formula, symmetry, case, functional, remark, result
aqueous In-As scission with HF as the etching species (InCl2(H2O)-AsH2 cluster for InAs), -, "3 further explicit waters, etchant at 1 mol/L, a path on which the metal first binds the new group", r²SCAN-D4/SMD//B3LYP-D4, "this method missed its lab check; the metal has fewer neighbors than in many solids, so may react far more easily than its film; the metal may hold too few waters; ωB97M-V's barriers on metals are below measured ones", "Gibbs energy of activation at 25 °C taken as the largest increase from the reactants or any preceding minimum 55.7 kJ mol⁻¹; log₁₀(k_TST/s⁻¹) per bond (25 °C, [etchant] = 1 M) 3.0"
wurtzite Ga0.75Sc0.25N with Al on 50% of the cation sites, -, "stress-free, one quasi-random Al24Sc12Ga12N48 cell", r²SCAN+rVV10, not checked against measurements, ε⊥(0) relative to c at fixed strain 9.49; clamped static relative permittivity along the c axis 12.22
"aqueous conversion of [Ge(C6H4O2)2(H2O)2] (octahedral, singlet, ligand bound by 4 phenolic O) to [Ge(C6H4O2)(C6H5O2)(OH)(H2O)] (trigonal bipyramidal, singlet, ligand bound by 3 phenolic O, protonated at phenolic O)", -, "balanced by liquid water; ligand, in any protonation state: catecholate", r²SCAN-D4/SMD//B3LYP-D4 with no outer waters, not checked against measurements, Gibbs energy change under standard-state conditions at 25 °C 18.5 kJ mol⁻¹
2H-WSe2, P63/mmc, Mn in an interstitial position (Mn_i), DD-RSH-CAM, a lower state may be missing; less sure for a partly filled d or f shell; this method missed its lab check, (2+/+) charge transition level above the VBM 0.97 eV; (2+/+) charge transition level below the CBM 0.54 eV